[r2SCAN+rVV10] a-GeS2, reaction Ge-S + H2S → Ge-SH + H-S of one molecule with one Ge-S bond, single typical site: bond length 2.26 Å, Ge under attack with 4 S neighbors, departing S with 2 Ge neighbors and a bond angle of 82° (remark: a learned potential made the glass): zero-point correction to the energy of the molecule beside the bond before it reacts (relative to the free gas and the empty glass) = 0.09 eV, zero-point correction to the transition-state energy (relative to the free gas and the empty glass) = 0.04 eV, zero-point correction to the reaction energy (from the free gas and the empty glass) = 0.08 eV
[PBEsol on HSE06 geometries] wurtzite GaN in P63mc, Pt on Ga's site, charge +1, spin 1, about Cs symmetry, nucleus: Pt with 4 N at 1.99 to 2.11 Å, part of the defect and with the most spin (remark: transition-metal guests' couplings missed their lab check; the ground state is unsure; the orbital term is left out, and may be large): axial ¹⁹⁵Pt hyperfine coupling b (A∥ = a + 2b) = -145 MHz
[rev-vdW-DF2//r2SCAN+rVV10] InF3(01-12) surface, reaction In(acnac)* + 2 F* → In vacancy + InF2(acnac)(g) (acnac = 4-iminopent-2-en-2-olate) at a top In atom (originally bonded to 6 F), 1.17 nm² supercell (remark: not checked against measurements): desorption energy of the etch product = 3.89 eV
[RPBE on r2SCAN geometries] substitutional beryllium on an zirconium site in a-ZrB2, averaged over sites (remark: not checked against measurements; a learned potential made the glass; some hops differ from the host atom's; sites were chosen for an easy hop of the host's atom): binding energy to a neighbouring Zr vacancy (positive if they attract) = 0.17 eV, activation energy of the vacancy hop relative to Zr's own (barrier difference less binding) = -1.23 eV
[r2SCAN+rVV10] Co 3-atom cluster on dimerized Ge(100)-(2×1) carrying a single H on every dimer atom, lowest-energy configuration found, surface reaction allowed (remark: an atom lies within the surface; it reacts with the surface, and a lower structure may well be missing): shortest Co-Co distance within the cluster = 2.29 Å, shortest distance to a surface H atom = 1.59 Å, net Bader charge on the cluster = 1.05 e, net Hirshfeld spin moment on the cluster = 4.8 μB, adhesion energy against the free cluster frozen in this shape (positive if bound) = 6.92 eV
[HSE06 on r2SCAN geometries] amorphous In-Ga-Zn oxide (In:Ga:Zn = 1:4:1), O atom (bonded to 2 Ga and 1 Zn; 3.89 Å from the defect) at an O vacancy (charge +2; the missing O was bonded to 2 Ga and 1 Zn; nearest metals Ga at 2.3 Å, Zn at 2.4 Å, Ga at 2.6 Å, Ga at 3.5 Å and Ga at 3.6 Å) (remark: such values missed their lab check; a learned potential made the glass): quadrupole coupling C_Q of ¹⁷O = 5.20 MHz
[HSE06 on r2SCAN geometries] amorphous In-Ga-O with In:Ga = 1:5, Ga atom (bonded to 4 O; 3.15 Å from the defect) at an O vacancy holding two H (charge +2; as one H on metal and a hydroxyl; the missing O was bonded to 3 Ga; nearest metals Ga at 1.8 Å, Ga at 2.1 Å, Ga at 2.1 Å, Ga at 3.1 Å and Ga at 3.6 Å) (remark: such values missed their lab check; a learned potential made the glass): quadrupole coupling C_Q of ⁷¹Ga = -18.5 MHz
[LAK on r2SCAN geometries] amorphous Ga-Zn-O with Ga:Zn = 1:2, Zn atom (bonded to 3 O and 1 H; to 4 O without the defect; 1.94 Å from the defect) at an O vacancy holding one H (charge +1; as H on metal; the missing O was bonded to 1 Ga and 2 Zn; nearest metals Ga at 1.8 Å, Zn at 1.9 Å, Zn at 2.4 Å, Zn at 3.3 Å and Zn at 3.4 Å) (remark: such values missed their lab check; a learned potential made the glass): quadrupole coupling C_Q of ⁶⁷Zn = -26.9 MHz
[DFT (r2SCAN)] carborundum in P6_3mc, carbon interstitial at an a-type edge dislocation threading along [0001], 4H crystal, dislocation running along [0001], b = 1/3⟨11-20⟩, plane of glide (1-100), energetically preferred core of those found, line coverage of one defect per 10.1 Å (remark: this method missed its lab check in Si; may not be converged with the cell's size; a better reconstructed core would probably bind less; may include the metastable core's own relaxation): binding energy to the dislocation (positive if they attract, charge 0) = 8.37 eV, binding energy to the dislocation (positive if they attract, charge +1) = 8.01 eV
[DFT (r2SCAN)] (21-31) twin in hcp Ru doped with F at the boundary, solute at the most compressed Ru site of the GB, 1 atom per 0.93 nm² (remark: this method missed its lab check): segregation energy from a substitutional site in bulk Ru (negative if bound) = -0.68 eV
[r2SCAN with semicore states] amorphous Ga-Zn oxide (Ga:Zn = 5:1), O atom (bonded to 3 Ga and 1 Zn at 1.89 to 2.07 Å), defect-free, quenched sample 3 (remark: such values missed their lab check; a learned potential made the glass; the sign means little, as η is near 1): quadrupole coupling C_Q of ¹⁷O = -2.42 MHz
[DFT (r2SCAN)] amorphous Ga-Zn oxide (Ga:Zn = 2:1), Ga atom (neighbours O at 1.80, 1.86, 1.87 and 1.89 Å; nearest metal Ga at 3.02 Å), defect-free, quenched sample 6 (remark: not checked against measurements; a learned potential made the glass): initial-state Ga 1s binding-energy shift (relative to its element's mean in the defect-free film) = 0.08 eV